Computed values

- gallium zinc oxide (amorphous, 2 Ga per 1 Zn), nearest metal to an H on metal at an O vacancy holding one H (charge +1): r²SCAN (remark: such values missed their lab check; a learned potential made the glass; some sites include a lasting rearrangement of the glass) size of the quadrupole coupling C_Q of ⁷¹Ga (mean over 23 sites where that is Ga) 18.6 MHz, size of the quadrupole coupling C_Q of ⁷¹Ga (lowest of 23 sites where that is Ga) 8.4 MHz, size of the quadrupole coupling C_Q of ⁷¹Ga (highest of 23 sites where that is Ga) 28.7 MHz, scatter (1σ) of the size of the quadrupole coupling C_Q of ⁷¹Ga (over 23 sites where that is Ga) 6.2 MHz, size of the quadrupole coupling C_Q of ⁷¹Ga (mean over the 18 sites where it's bonded to 3 O and 1 H) 19.4 MHz, size of the quadrupole coupling C_Q of ⁷¹Ga (mean over the 5 sites where it's bonded to 4 O and 1 H) 15.7 MHz
- non-crystalline In–Ga–Zn oxide with [In]:[Ga]:[Zn] = 1:2:1, nearest metal to an H on metal at an O vacancy holding two H (charge 0): HSE06 on r2SCAN geometries (remark: such values missed their lab check; a learned potential made the glass; some sites include a lasting rearrangement of the glass) size of the quadrupole coupling C_Q of ⁷¹Ga (highest of 9 sites where that is Ga) 26.5 MHz, scatter (1σ) of the size of the quadrupole coupling C_Q of ⁷¹Ga (over 9 sites where that is Ga) 6.8 MHz, size of the quadrupole coupling C_Q of ⁷¹Ga (mean over the 5 sites where it's bonded to 3 O and 1 H) 20.3 MHz, size of the quadrupole coupling C_Q of ⁷¹Ga (mean over the 4 sites where it's bonded to 4 O and 1 H) 17.4 MHz